Computed values

Formula & Symmetry & Case & Theory & Remark & net magnetization [Bohr magnetons per atom] \\
\hline
orthorhombic intermetallic TiMn₂Pt₃ (010) surface & Cmmm & slab thickness = 11.8 Å & DFT (PBEsol) & not the ground state & 1.2 \\